DFT results

[DFT (LDA)] beryllium-doped tetragonal Hf0.5Zr0.5O2 (space group P42/nmc) with Be on 9.38% of its cation sites and compensating vacancies on 4.69% of its O sites, zero stress, one Zr15Hf14Be3O61 special quasirandom structure (SQS) (remark: the same calculation in r2SCAN+rVV10 missed its lab check): energy relative to the polar o-phase (Pca2_1) = -76.7 meV per formula unit